First-principles data

Formula  System  Functional  Remark  Initial-state O 1s binding energy relative to the average for oxygen in the defect-free film [eV]  Initial-state ΔBE(O 1s) vs. the same atom without the defect [eV]
a-InGaZnO4 (cooling rate 270 K/ps)  O atom (bonded to 1 In, 1 Ga and 2 Zn; 2.92 Å from the defect) at interstitial H (charge -1; as H on metal; nearest metals In at 1.8 Å, In at 2.8 Å, Zn at 3.1 Å, Ga at 3.1 Å and Zn at 3.3 Å)  r2SCAN  not checked against measurements; a learned potential made the glass; usually not the lowest form at this charge; without the cell's charged background, about 0.2 eV higher per unit of positive charge; with the core hole its sign may differ  0.48  -0.09